According to transition-state theory with Eckart tunneling on ωB97M-V//ωB97X-D3(BJ), the gas-phase oxidative addition Ru(dmbd)(CO)2 + H2 → RuH2(dmbd)(CO)2 (dmbd: 2,3-dimethylbutadiene) (remark: this method missed its lab check on rates; in ωB97M-V at 300 °C it's limited by collisions, so only an upper bound; a lower saddle may exist; overstated, as the saddle lies below the reactants; may be far slower at low pressure) has a log₁₀ of the rate coefficient in cm³ molecule⁻¹ s⁻¹ at 100 °C in the high-pressure limit of -8.8, a log₁₀ of the rate coefficient in cm³ molecule⁻¹ s⁻¹ at 200 °C in the high-pressure limit of -8.8, a log₁₀ of the rate coefficient in cm³ molecule⁻¹ s⁻¹ at 300 °C in the high-pressure limit of -8.9 and a log₁₀ of the rate coefficient in cm³ molecule⁻¹ s⁻¹ at 400 °C in the high-pressure limit of -9.1.

According to transition-state theory with Eckart tunneling on r2SCAN-D4//ωB97X-D3(BJ), the reaction WCl5(g) + SiH4(g) → W(SiH3)Cl4(g) + HCl(g) (remark: not checked against measurements; strong spin-orbit coupling is left out) has a log₁₀ of the rate coefficient in cm³ molecule⁻¹ s⁻¹ at 100 °C in the high-pressure limit of -27.8, a log₁₀ of the rate coefficient in cm³ molecule⁻¹ s⁻¹ at 200 °C in the high-pressure limit of -24.6, a log₁₀ of the rate coefficient in cm³ molecule⁻¹ s⁻¹ at 300 °C in the high-pressure limit of -22.5 and a log₁₀ of the rate coefficient in cm³ molecule⁻¹ s⁻¹ at 400 °C in the high-pressure limit of -21.0.

At the transition-state theory with Eckart tunneling on ωB97M-V//ωB97X-D3(BJ) level, the gas-phase reaction MoO2Br2 + HCOOH → MoO2(HCOO)Br + HBr (remark: this method missed its lab check on rates) shows a log₁₀ of the rate coefficient in cm³ molecule⁻¹ s⁻¹ at 100 °C in the high-pressure limit of -20.2, a log₁₀ of the rate coefficient in cm³ molecule⁻¹ s⁻¹ at 200 °C in the high-pressure limit of -19.0, a log₁₀ of the rate coefficient in cm³ molecule⁻¹ s⁻¹ at 300 °C in the high-pressure limit of -18.2 and a log₁₀ of the rate coefficient in cm³ molecule⁻¹ s⁻¹ at 400 °C in the high-pressure limit of -17.6.

According to transition-state theory with Eckart tunneling on PW6B95-D3(BJ)//ωB97X-D3(BJ), the gas-phase reaction MoO2Br2 + SiH3NHSiH3 → MoO2(N(SiH3)2)Br + HBr (second reactant: a molecular model of an imide bridge; surface modeled: silicon nitride) (remark: not checked against measurements) has a log₁₀ of the rate coefficient in cm³ molecule⁻¹ s⁻¹ at 100 °C in the high-pressure limit of -25.4, a log₁₀ of the rate coefficient in cm³ molecule⁻¹ s⁻¹ at 200 °C in the high-pressure limit of -23.3, a log₁₀ of the rate coefficient in cm³ molecule⁻¹ s⁻¹ at 300 °C in the high-pressure limit of -21.9 and a log₁₀ of the rate coefficient in cm³ molecule⁻¹ s⁻¹ at 400 °C in the high-pressure limit of -20.9.